Calculated properties

crystal, space group, system, method, remark, result
alpha-aluminium oxide, -, "hydrogen in an interstitial position complexed with fluorine on the oxygen site, net magnetization 0 μB (q = +2), 1 μB (q = +1), metastable geometry for q = +2", HSE06, one charge is never the lowest (negative U); the pair isn't bound at some charges, (+/2+) CTL above the VBM 5.71 eV; (+/2+) CTL below the CBM 2.40 eV
amorphous InGaZnO4 with 6.9 OH per nm², -, "band of the symmetric C-H stretch of CH2 bonded to C and N (2 modes per cell) at the reacting site before the step O-H* + O-SiH2(NEt2)* → (O)2SiH2* + HNEt2 (earlier: SiH2(NEt2)2 binds at O-H and loses NEt2 as HNEt2), 1.2 nm² cell", PBEsol, "one small patch, and a learned potential made the glass", mean length of the bonds involved in the stretch 1.108 angstrom
"thermal ALD of HfSi on Si-terminated HfSi(210) (axes b < c < a) from Hf(N(CH3)2)4, then SiH3N(CH3)2", -, "doses: 10 Pa for 2 s then 100 Pa for 10 s, with 5 s purges", a mean-field microkinetic model on rev-vdW-DF2 (worse than guessing on published processes), "this model missed its lab check; growth from the precursor alone may be false; the model has no sink for the precursor's carbon, so any that stays limits growth; saturation is unsure, as dense layers rebuild the surface; no growth of HfSi, with solid SiC favoured; that may be false, as this functional puts deposition too far uphill", net number of Hf atoms deposited per unit area per cycle at 100 °C 0.00 atoms/nm²; net number of Si atoms deposited per unit area per cycle at 100 °C 0.00 atoms/nm²
a single Cr adatom at a B step (with a triangular microfacet) of Ir(111), -, -, transition-state theory on r2SCAN+rVV10, "this method missed its lab check on barriers; the search for paths was incomplete; a saddle lies slightly off the traced path; the prefactor is assumed, and may be tenfold off", "interlayer mass-transport rate per path, exchange mechanism, downward, at 25 °C 0.00034 s⁻¹; interlayer mass-transport rate per path, exchange mechanism, downward, at 100 °C 0.52 s⁻¹; interlayer mass-transport rate per path, exchange mechanism, downward, at 250 °C 2200 s⁻¹; interlayer mass-transport rate per path, exchange mechanism, downward, at 400 °C 230000 s⁻¹"
CoSi2, Fm-3m, "Y migration by the vacancy mechanism, on Co's site, paired with a vacancy of Co", r2SCAN, in the lowest pair an atom of Si has filled the Co vacancy and left its own site empty, "net atomic charge of Y from Bader analysis, lowest-energy state 1.53 e; magnetic moment of the yttrium atom in the minimum-energy configuration 0 μB; ground-state relaxation volume 17.6 Å³; shortest Y-Co distance in the lowest-energy state 2.65 angstrom; shortest Y-Si distance in the lowest-energy state 2.65 angstrom"
"(10-10) face of AlN, otherwise bare", -, "reaction NH3(g) + Cl* → NH2* + HCl(g) (exchange with a surface group; the molecule's H atom bonds to the surface group's Cl atom, and the rest of the molecule stays on the surface) at a surface Al atom, H on an adjacent N atom, 1.23 nm² surface cell", HSE06-D3(BJ)//r2SCAN+rVV10, "its k-points omit Γ, so the gap may be too wide", "computed energy gap of the unreacted thin slab including surface states 4.08 eV; highest occupied orbital energy E_HOMO of the unreacted slab (vacuum level at zero) -6.60 eV; energy of the slab's lowest unoccupied state relative to the vacuum level before reaction -2.52 eV; computed electronic gap of the thin slab model with its surface states in the TS structure 3.75 eV; computed thin-slab Eg including surface states after reaction and desorption of any gaseous byproduct 3.49 eV; highest occupied orbital energy E_HOMO of the reacted slab (vacuum level at zero, any gaseous product desorbed) -5.68 eV"
a-InZnO (In:Zn = 1:5), -, "O atom (bonded to 2 In and 2 Zn at 1.97 to 2.22 Å), pristine, quenched model 3", LAK on r2SCAN geometries, such values missed their lab check; a learned potential made the glass, ¹⁷O quadrupole coupling constant (C_Q) 3.01 MHz
Al-As bond breaking by HF(aq) in AlAs modeled as an AlCl2(H2O)-AsH2 cluster, -, "explicit solvation by 3 extra waters, 1 molar etchant, direct channel, not via an adduct", LC-ωPBE-D3(BJ)/SMD//B3LYP-D4, "this method missed its lab check; the change with temperature is unreliable; the metal has fewer neighbors than in many solids, so may react far more easily than its film; the metal may hold too few waters; ωB97M-V's barriers on metals are below measured ones", log10 of the Eyring rate constant per bond (s⁻¹) at 80 °C and 1 M etchant 3.4
zircon-type hafnium orthosilicate, -, "hydrogen in an interstitial position complexed with aluminum on the silicon site, charge +1, spin 1/2, about C1 symmetry, nucleus: O with 1 Si at 1.63 Å and 2 Hf at 2.11 to 2.31 Å, 2.83 Å from the atom with the most spin", r2SCAN on HSE06 geometries, in a test radical the isotropic part was over 25% off the all-electron value, ¹⁷O Fermi contact term -4.78 MHz; anisotropic ¹⁷O hyperfine coupling constant b (A∥ = a + 2b) -5.77 MHz
anatase (titania), -, "potassium interstitial migration, path: the lowest for long-range travel, charge +1", PBEsol, not checked against measurements, "barrier height for migration 0.77 eV; migration volume ΔVm = ∂Em/∂P 2.7 Å³; ∂Em/∂ε_biax in the (001) plane, tensile strain positive -94 meV/%; smallest signed change in migration barrier per unit tensile strain over all orientations, uniaxial stress along [100] -193 meV/%; maximum strain derivative of the migration barrier over orientations, uniaxial stress along [100] (tensile strain positive) 116 meV/%"
bulk AlP (F-43m) in which Se substitutes for 6.25% of the P (N_Se = 1.5×10²¹ cm⁻³), -, "periodic dopants in charge state q = 0, undoped lattice parameters from r2SCAN, w/o SOC", TASK on r2SCAN geometries, not checked against measurements, Fermi level position with respect to the conduction band edge (EF − Ec) 0.526 eV
rock-salt magnesia, -, "iron interstitial migration, path: the lowest for long-range travel, charge +2", PBEsol, a rival form or path lies close; the supercell may bias an open shell's anisotropy; not checked against measurements, "lowest slope of migration energy vs. tensile biaxial strain in the (001) plane among hop orientations -79 meV/%; strain derivative of the migration barrier for biaxial strain in the (001) plane (tensile positive), maximum over orientations 19 meV/%; smallest signed change in migration barrier per unit tensile strain over all orientations, uniaxial stress along [110] -37 meV/%; maximum strain derivative of the migration barrier over orientations, uniaxial stress along [110] (tensile strain positive) 22 meV/%"
the first transition state in the aqueous cleavage of the Si-Ge bond of Si(OH)3-Ge(SiH3)3 (a cluster model of SiGe) by water, -, "3 further explicit waters, in pure water, associative path; at this point: Si-O forms", ωB97M-V/SMD//B3LYP-D4, -, Wiberg index of the scissile Si–Ge bond to the leaving group 0.85; partial charge on the central Si from IAO population analysis 1.59 e; charge of the departing Ge atom in the intrinsic atomic orbital basis -0.37 e; Si-O WBO (bond being formed) 0.21
4H-silicon carbide, -, "oxygen on the carbon site complexed with nitrogen on the carbon site, 4H polytype, charge -1, on the C site with 4 Si at 1.89 Å and the C site with 4 Si at 1.88 to 1.90 Å, atom: N with 3 Si at 1.74 to 1.79 Å, part of the defect", r2SCAN, -, ground-state Bader charge of N -2.27 e
third intermediate in the aqueous cleavage of the Si-O bond of Si(OH)F2-OSiH3 (a cluster model of SiO2) by acid hydrolysis with H3O⁺, -, "2 further explicit waters, etchant at 1 mol/L, associative path; at this point: adduct", ωB97M-V/SMD//B3LYP-D4, -, Wiberg index of the scissile Si–O bond to the leaving group 0.38; partial charge on the central Si from IAO population analysis 2.00 e; charge of the departing O atom in the intrinsic atomic orbital basis -0.83 e
Hf–N bond breaking by HF(aq) aided by H3O⁺(aq) at an oxidized hafnium nitride surface (cluster model: HfF3-NH2), -, "3 additional explicit water molecules, 1 M preassociated etchant, incoming ligand binds to the metal first", ωB97M-V/SMD//B3LYP-D4, "this method missed its lab check; the metal has fewer neighbors than in many solids, so may react far more easily than its film; the metal may hold too few waters; ωB97M-V's barriers on metals are below measured ones", "effective activation Gibbs energy at 25 °C (maximum rise above the lowest preceding minimum, reactants included) 47.0 kJ mol⁻¹; log10 of the per-bond transition state theory rate in s⁻¹ at 25 °C with 1 M preformed etchant complex 4.6"